PBEsol on HSE06 geometries predicts that W on Zr's site in monoclinic ZrO2 in P21/c (charge +1, spin 1/2, about C1 symmetry, nucleus: Zr with 7 O at 2.05 to 2.27 Å, 3.44 Å from the atom with the most spin) (remark: not checked against measurements) has a quadrupole coupling eQVzz/h of ⁹¹Zr of -25.1 MHz.
HSE06 predicts that a tungsten atom occupying a hafnium lattice site paired with a missing zirconium atom (WHf–VZr) in ZrHfO4 in Pc (polar orthorhombic phase, Hf and Zr in alternate (001) planes, charge -1, spin 1/2, about C1 symmetry, nucleus: Zr with 7 O at 2.00 to 2.29 Å, 2.13 Å from the atom with the most spin) (remark: this charge is never the stable one) has a quadrupole coupling eQVzz/h of ⁹¹Zr of 31.6 MHz, a field-gradient asymmetry η of 0.61, a net spin on the atom (in its Voronoi cell) of -0.013 electrons, a net s spin on the atom (in its PAW sphere) of -0.003 electrons and a net d spin on the atom (in its PAW sphere) of -0.010 electrons.